monoclinic H₄La₄S₂SeTe [C2/m, #12], ε_biax = +1.6% in the (001) plane / r2SCAN meta-GGA (remark: without LO-TO splitting) / highest zone-center phonon frequency: 1060 cm⁻¹
hexagonal CsS₂Sc [P6₃/mmc, #194], at 1.5 gigapascals / r2SCAN+D3(BJ)-ATM (remark: without LO-TO splitting) / highest zone-center phonon frequency: 377 cm⁻¹